DFT results

4H-SiC [P6_3mc], substitutional Se on the C site, 4H polytype, C(h) site, q = 0 | HSE06 (partly with r²SCAN force constants) + T-matrix (remark: not checked against measurements; from a small supercell, whose images affect the defect strongly) | lowest resonance frequency in phonon scattering from the phase shifts, including broad resonances 5.4 THz
β-Si3N4, substitutional Mn on the Si site, q = -2, spin state 2S = 5 | HSE06 (partly with r²SCAN force constants) + T-matrix (remark: not checked against measurements; the defect's scattering is probably a little low; a charged defect's resonance can depend on the cell's size; leaves out scattering by the defect's spin or reorientation; this method makes the pure crystal's conductivity far too high) | lowest resonance frequency in phonon scattering from the phase shifts, including broad resonances 4.4 THz
diamond (C), substitutional Zr dopant, neutral charge state | r²SCAN + T-matrix (remark: not checked against measurements) | lowest resonance frequency in phonon scattering from the phase shifts, including broad resonances 5.0 THz
MgO [Fm-3m], substitutional As on the Mg site, uncharged, spin magnetic moment 1 μB | PBEsol (partly with r²SCAN force constants) + T-matrix (remark: not checked against measurements; leaves out scattering by the defect's spin or reorientation) | lowest resonance frequency in phonon scattering from the phase shifts, including broad resonances 3.4 THz
wurtzite AlN, substitutional Na on the Al site, q = -2 | r²SCAN + T-matrix (remark: not checked against measurements; the defect's scattering is probably a little low; a charged defect's resonance can depend on the cell's size) | lowest resonance frequency in phonon scattering from the phase shifts, including broad resonances 5.5 THz
bixbyite In2O3 [Ia-3], substitutional Ru on the In site, In site of S6 symmetry, q = +2, 3 unpaired electrons | r²SCAN + T-matrix (remark: not checked against measurements; the defect's scattering is probably a little low; a charged defect's resonance can depend on the cell's size; leaves out scattering by the defect's spin or reorientation; the change in the bonds probably reaches beyond the atoms calculated) | lowest resonance frequency in phonon scattering from the phase shifts, including broad resonances 3.7 THz
zinc-blende GaP [F-43m], Sb on P's site, neutral | PBEsol (partly with r²SCAN force constants) + T-matrix (remark: not checked against measurements) | lowest resonance frequency in phonon scattering from the phase shifts, including broad resonances 2.1 THz
rutile GeO2, substitutional P on the Ge site, q = +1 | PBEsol (partly with r²SCAN force constants) + T-matrix (remark: not checked against measurements; the defect's scattering is probably a little low; a charged defect's resonance can depend on the cell's size) | lowest resonance frequency in phonon scattering from the phase shifts, including broad resonances 5.8 THz
diamond cubic Si [Fd-3m], substitutional W dopant, neutral charge state, spin magnetic moment 2 μB | HSE06 (partly with r²SCAN force constants) + T-matrix (remark: not checked against measurements; leaves out scattering by the defect's spin or reorientation; from a small supercell, whose images affect the defect strongly) | lowest resonance frequency in phonon scattering from the phase shifts, including broad resonances 2.1 THz
wurtzite BeO [P6_3mc], H at an interstitial site, q = +1 | PBEsol (partly with r²SCAN force constants) + T-matrix (remark: not checked against measurements; the defect's scattering is probably a little low; a charged defect's resonance can depend on the cell's size; rough, as an atom is too loosely held to be harmonic) | lowest resonance frequency in phonon scattering from the phase shifts, including broad resonances 3.4 THz
ZB GaAs, substitutional Bi on the Ga site, neutral charge state | PBEsol (partly with r²SCAN force constants) + T-matrix (remark: not checked against measurements; from a small supercell, whose images affect the defect strongly) | lowest resonance frequency in phonon scattering from the phase shifts, including broad resonances 1.1 THz
monoclinic HfO2 [P21/c], Zr on Hf's site, neutral | HSE06 (partly with r²SCAN force constants) + T-matrix (remark: not checked against measurements; the host's anharmonic force constants fit less well than usual) | lowest resonance frequency in phonon scattering from the phase shifts, including broad resonances 6.4 THz
α-Ga2O3, Mg at an interstitial site, q = +2 | PBEsol (partly with r²SCAN force constants) + T-matrix (remark: not checked against measurements; the defect's scattering is probably a little low; a charged defect's resonance can depend on the cell's size) | lowest resonance frequency in phonon scattering from the phase shifts, including broad resonances 3.8 THz
ZnInGaO4 [R3m], substitutional Pt on the Zn site, ordered model, q = +2, spin moment 2 μB | PBEsol (partly with r²SCAN force constants) + T-matrix (remark: not checked against measurements; the defect's scattering is probably a little low; a charged defect's resonance can depend on the cell's size; leaves out scattering by the defect's spin or reorientation; the real, disordered material conducts heat much less well) | lowest resonance frequency in phonon scattering from the phase shifts, including broad resonances 1.3 THz
BN [F-43m], Fe at an interstitial site, -1 charge state with 1 unpaired e⁻ | r²SCAN + T-matrix (remark: not checked against measurements; the defect's scattering is probably a little low; a charged defect's resonance can depend on the cell's size; leaves out scattering by the defect's spin or reorientation) | lowest resonance frequency in phonon scattering from the phase shifts, including broad resonances 4.0 THz
B4 ZnO, substitutional Au on the Zn site, relaxed off-site Au configuration, +1 charge state | PBEsol (partly with r²SCAN force constants) + T-matrix (remark: not checked against measurements; the defect's scattering is probably a little low; a charged defect's resonance can depend on the cell's size; sensitive to a small gap between the defect's levels) | lowest resonance frequency in phonon scattering from the phase shifts, including broad resonances 2.0 THz
zinc-blende InAs [F-43m], interstitial Al, charge +3 | r²SCAN + T-matrix (remark: not checked against measurements; the defect's scattering is probably a little low; a charged defect's resonance can depend on the cell's size; the host's gap nearly or wholly closes in this functional) | lowest resonance frequency in phonon scattering from the phase shifts, including broad resonances 2.3 THz
zinc-blende AlSb, O at an interstitial site, neutral charge state | r²SCAN + T-matrix (remark: not checked against measurements; rough, as an atom is too loosely held to be harmonic) | lowest resonance frequency in phonon scattering from the phase shifts, including broad resonances 0.76 THz
B3 AlAs, substitutional In on the Al site, neutral charge state | HSE06 (partly with r²SCAN force constants) + T-matrix (remark: not checked against measurements) | lowest resonance frequency in phonon scattering from the phase shifts, including broad resonances 2.1 THz
monoclinic ZrO2 [P21/c], Al on Zr's site, charge -1 | r²SCAN + T-matrix (remark: not checked against measurements; the defect's scattering is probably a little low; a charged defect's resonance can depend on the cell's size; the host's anharmonic force constants fit less well than usual) | lowest resonance frequency in phonon scattering from the phase shifts, including broad resonances 6.7 THz
c-BP, Cr at an interstitial site, neutral charge state | PBEsol (partly with r²SCAN force constants) + T-matrix (remark: not checked against measurements; from a small supercell, whose images affect the defect strongly) | lowest resonance frequency in phonon scattering from the phase shifts, including broad resonances 7.5 THz